Simulation summary

According to SG4, ZrPtS3Te in P3m1, No. 156 (-0.5% biaxial strain in the (0001) plane) (remark: doubtful: the gap is so narrow that the bands may be crossed or inverted) has a calculated minimum vertical band gap of 0.665 eV.
At the SevenNet-l3i5 (machine-learned potential) level, NiTiAl2 in P3m1 shows a formation enthalpy of -0.23 eV per atom.
According to PBEsol, Ge5C in P-6m2, No. 187 has an average volume per atom of 19.0 Å3/atom.
At the PET-OMat-S (machine-learned potential) level, Hf2ZnN in Cmcm, No. 63 shows a formation enthalpy of -1.06 eV per atom.
According to evGW0@PBEsol, N2O in Pnma, No. 62 has a calculated band-gap energy of 11.30 eV.
At the PBEsol level, Ba2ReH7 in Cm, No. 8 (-1.6% biaxial strain in the (001) plane) shows a static relative permittivity of 11.7.
At the r2SCAN level, Ti2InC MAX phase (+3.6% biaxial strain in the (10-10) plane, other dimensions held) shows an avg. NN distance rNN of 2.376 angstrom, a d_min(In–first shell) of 3.132 angstrom and a longest In–X distance (X = first-shell neighbor) of 3.244 angstrom.
According to r2SCAN, Sc5C in R-3m, No. 166 has a formation enthalpy of -0.28 eV per atom.
At the HSE06 level, Al2PSb in P3m1, No. 156 (+3% biaxial strain in the (0001) plane) shows an average volume per atom of 25.8 Å3/atom.
According to MS-PBEl, TiSiO4 in I-4m2 has an average volume per atom of 10.3 Å3/atom.
At the HSE06 level, HfAsBi in P4/nmm, No. 129 (remark: doubtful) shows a N(E) within ~0.4 eV of EF of 0.123 states/eV per atom.
According to PBEsol, spinel CdIn2O4 in Fd-3m, No. 227 (-2% biaxial strain in the (110) plane) (remark: doubtful) has a static relative permittivity of 11.0.